formula; symmetry; expt.; theory; mean electronic dielectric constant ε∞; orientationally averaged refractive index in the long-wavelength limit; signed birefringence (nε − nω)
CdTiO3; R3c, no. 161; -; GGA-PBEsol; 6.466; 2.543; -0.165
B1 LiCl; -; electronic permittivity 2.78, refractive index 1.662 (at 589 nm, 298 K); GGA-PBEsol; 3.082; 1.756; 0.000